compound	symmetry	system	theory	phonon frequency below which 50% of the heat is carried for a grain size of 100 nm [cm-1]	phonon frequency below which 90% of the heat is carried for a grain size of 100 nm [cm-1]
InAl2N3	Cc	at 600 K	r2SCAN meta-GGA	108	365
Dy3Au3Sb4	I-43d, no. 220	T/K = 300	r2SCAN meta-GGA	32	88
CdSnAsP	I212121	at 600 K	r2SCAN+rVV10	41	105
CAS2	P-3c1, no. 165	T/K = 300	r2SCAN meta-GGA	118	305
MgZnTeSe	R3m	at 300 K	r2SCAN+rVV10	59	105
RbAu(SeO4)2	C2/m, no. 12	T/K = 300	r2SCAN meta-GGA	62	485
Ba11In6O3	I4/mcm, no. 140	T/K = 300	r2SCAN meta-GGA	28	179
CrMo2Se4S2	Pc, no. 7	T/K = 300	r2SCAN+rVV10	93	151
RuAsO4	I4_1md, no. 109	T/K = 600	r2SCAN meta-GGA	114	327
BaSe3	Pc	at 300 K	r2SCAN+rVV10	26	88
Na4NpO5	I4/m, no. 87	T/K = 600	r2SCAN meta-GGA	71	482
ZnFeCrO4	Imma	at 600 K	r2SCAN+U	93	255
olivine MgNiSiO4	-	T/K = 600	r2SCAN+U	115	314
AgInSiSe4	I-4, no. 82	T/K = 300	r2SCAN+rVV10	32	65
DyAgTe2	P-42_1m, no. 113	T/K = 300	r2SCAN+rVV10	32	92
CsNaTiO3	Cmcm, no. 63	T/K = 600	r2SCAN meta-GGA	104	497